Simulation summary

Compound; Symmetry; Functional; DOS within ~0.2 eV of EF [states/eV per atom]; Average electron speed at the Fermi level [10⁵ m/s]
rock-salt SnSb; Fm-3m; AM05; 0.432; 13.76